First-principles data

Formula & Symmetry & Theory & r2SCAN band gap with spin-orbit coupling [eV] \\
\hline
orthorhombic Al2(B3O7)(OH) & Pnma & r²SCAN + spin-orbit coupling & 6.19 \\
trigonal BiGaV2O8 & P-3m1 & r²SCAN + spin-orbit coupling & 2.48 \\
MgCd7O8 & P3m1 & r²SCAN + spin-orbit coupling & 0.49 \\
C10H16BrN2S4Sb & P-1 & r²SCAN + spin-orbit coupling & 2.87 \\
tetragonal K2SeBr6 (potassium hexabromoselenate) & P4/mnc & r²SCAN + spin-orbit coupling & 1.95 \\
LaInTe2 & R3m & r²SCAN + spin-orbit coupling & 0.62 \\
triclinic C12H12BN8Tl & P-1 & r²SCAN + spin-orbit coupling & 4.35 \\
monoclinic NaUVO6 & P21/c & r²SCAN + spin-orbit coupling & 2.03 \\
orthorhombic BaPdSe2 & Cmcm & r²SCAN + spin-orbit coupling & 0.22 \\
rhombohedral K3Tl3CaBr8 & R-3m & r²SCAN + spin-orbit coupling & 3.67 \\
monoclinic C14H12N2O6Zn & C2/c & r²SCAN + spin-orbit coupling & 2.00 \\
triclinic C9H8O4S & P-1 & r²SCAN + spin-orbit coupling & 2.61 \\
monoclinic KNaYF5 & C2/c & r²SCAN + spin-orbit coupling & 7.13 \\
HfHCl3 & Ima2 & r²SCAN + spin-orbit coupling & 4.07 \\
monoclinic Tl2Cu2ZrSe4 & C2/m & r²SCAN + spin-orbit coupling & 0.24 \\
hexagonal NaGaSiO4 & P63 & r²SCAN + spin-orbit coupling & 4.69 \\